Simulation summary

Crystal, Symmetry, System, Functional, Result
FeSi-type RuSi, "P213, no. 198", "Co-on-Ru substitution (Co_Ru), 1 in 16", r²SCAN, lattice constant a 4.691 Å; mean dopant–neighbour distance over the 13 closest atoms 2.654 Å; atomic volume change ΔΩ/Ω0 -0.924 %
Nb3GaC2, P63/mmc, "Hf substituting for Nb (3-fold site), 1 in 24", r²SCAN, lattice constant a 3.132 Å; unit cell dimension c 18.94 Å; mean dopant–neighbour distance over the 3 closest atoms 2.221 Å; atomic volume change ΔΩ/Ω0 0.506 %